First-principles data

niobium trialuminide (space group I4/mmm, #139), D0₂₂-type, [010] shear on (001), only the resolved shear stress nonzero
functional: r2SCAN
lowest phonon frequency (over a small supercell's wavevectors without the translations, negative if imaginary, at 17.5% shear strain): 2.79 THz

TaAl3 (space group I4/mmm), D022 structure, in biaxial tension in (100), equal strains in the plane, free along its normal
functional: r2SCAN
lowest phonon frequency (over a small supercell's wavevectors without the translations, negative if imaginary, at 6% biaxial strain): 2.30 THz
lowest phonon frequency (over a small supercell's wavevectors without the translations, negative if imaginary, at 8% biaxial strain): 0.98 THz

titanium monoaluminide (space group P4/mmm, #123), CuAu-type (L1₀), [100] tension under uniaxial stress
functional: r2SCAN
remark: run without spin, though a magnetic state lies lower at the highest stress; past the first instability in r2SCAN
lowest phonon frequency (over a small supercell's wavevectors without the translations, negative if imaginary, at 15% tensile strain): -1.36 THz

equiatomic cobalt-iron (space group Pm-3m, #221), tensile axis ∥ [110], all other σ_ij = 0
functional: PBEsol
remark: past the first instability in PBEsol
lowest phonon frequency (over a small supercell's wavevectors without the translations, negative if imaginary, at 15% tensile strain): -0.71 THz
lowest phonon frequency (over a small supercell's wavevectors without the translations, negative if imaginary, at 22.5% tensile strain): -4.19 THz

copper monoiodide (space group F-43m, #216), tensile axis ∥ [100], all other σ_ij = 0
functional: r2SCAN
remark: past the first instability in r2SCAN
lowest phonon frequency (over a small supercell's wavevectors without the translations, negative if imaginary, at 30% tensile strain): -1.10 THz
lowest phonon frequency (over a small supercell's wavevectors without the translations, negative if imaginary, at 35% tensile strain): -2.18 THz
lowest phonon frequency (over a small supercell's wavevectors without the translations, negative if imaginary, at 52.5% tensile strain): -3.77 THz

TiSi2 (space group Cmcm), C49 structure, axes a < c < b, in tension along [001], other stresses relaxed
functional: r2SCAN
lowest phonon frequency (over a small supercell's wavevectors without the translations, negative if imaginary, at 10% tensile strain): 3.37 THz
lowest phonon frequency (over a small supercell's wavevectors without the translations, negative if imaginary, at 12.5% tensile strain): 2.36 THz

Co (space group P63/mmc), in biaxial tension in (0001), equal strains in the plane, free along its normal
functional: PBEsol
lowest phonon frequency (over a small supercell's wavevectors without the translations, negative if imaginary, at 10% biaxial strain): 1.43 THz

CoAl (space group Pm-3m), in tension along [221], other stresses relaxed
functional: r2SCAN
remark: run without spin, though a magnetic state lies lower at the highest stress
lowest phonon frequency (over a small supercell's wavevectors without the translations, negative if imaginary, at 12.5% tensile strain): 4.42 THz
lowest phonon frequency (over a small supercell's wavevectors without the translations, negative if imaginary, at 15% tensile strain): 3.81 THz

ruthenium monosilicide (space group Pm-3m, #221), (110) equi-biaxial tensile straining with free Poisson relaxation perpendicular to the plane
functional: r2SCAN
remark: run without spin, though a magnetic state lies lower at the highest stress
lowest phonon frequency (over a small supercell's wavevectors without the translations, negative if imaginary, at 4% biaxial strain): 2.73 THz

tungsten monocarbide (space group P-6m2, #187), structure type WC, shear plane (0001), shear direction [1-100], constant hydrostatic stress 2 GPa (tensile), other σ_ij relaxed, τ and γ taken from the hydrostatic state
functional: r2SCAN
lowest phonon frequency (over a small supercell's wavevectors without the translations, negative if imaginary, at 14% shear strain): 3.89 THz

RhAl (space group Pm-3m), in shear on (110) along [001], other stresses relaxed
functional: r2SCAN
lowest phonon frequency (over a small supercell's wavevectors without the translations, negative if imaginary, at 14% shear strain): 3.25 THz

aluminium arsenide (space group F-43m, #216), under uniaxial strain perpendicular to (100), in-plane lattice parameters fixed
functional: r2SCAN
lowest phonon frequency (over a small supercell's wavevectors without the translations, negative if imaginary, at 33% tensile strain): 1.29 THz

tantalum(III) nitride (space group P-6m2, #187), WC-type phase, stretched in the [2-1-13] direction under uniaxial stress conditions
functional: r2SCAN
remark: past the first instability in r2SCAN
lowest phonon frequency (over a small supercell's wavevectors without the translations, negative if imaginary, at 15% tensile strain): -1.38 THz

elemental ruthenium (space group Fm-3m, #225), [100] compression with full transverse and shear relaxation
functional: r2SCAN
remark: run without spin, though a magnetic state lies lower at the highest stress
lowest phonon frequency (over a small supercell's wavevectors without the translations, negative if imaginary, at 8% compressive strain): 1.11 THz

vanadium trialuminide (space group I4/mmm, #139), D0₂₂-type, [110] shear on (001), only the resolved shear stress nonzero
functional: r2SCAN
remark: run without spin, though a magnetic state lies lower at the highest stress
lowest phonon frequency (over a small supercell's wavevectors without the translations, negative if imaginary, at 14% shear strain): 3.08 THz
lowest phonon frequency (over a small supercell's wavevectors without the translations, negative if imaginary, at 17.5% shear strain): 1.82 THz

gold dialuminide (space group Fm-3m, #225), fluorite phase, (111)[11-2] shear deformation with the remaining strain components free to relax
functional: r2SCAN
lowest phonon frequency (over a small supercell's wavevectors without the translations, negative if imaginary, at 14% shear strain): 1.45 THz
lowest phonon frequency (over a small supercell's wavevectors without the translations, negative if imaginary, at 17.5% shear strain): 1.28 THz